bare β-Si3N4(0001), surface N atom (bonded to 2 Si, and to Si of the adsorbate; 0.1 Å below the adsorbate-free surface's top heavy atom) beside reacted SiH(NMe2)3 (split into C6H18N3Si (on N and Si) and H (on N)), coverage 0.67 per nm² / PBEsol ΔSCF on r2SCAN+rVV10 geometries (remark: its lab check passed, but had no case like this; the surface is metastable, as it has a lower form; other products may be lower) / BE(N 1s) relative to E<sub>vac</sub> of the surface prior to adsorption (single-line experimental calibration): 403.32 eV / N 1s BE shift from the substrate signal: 0.50 eV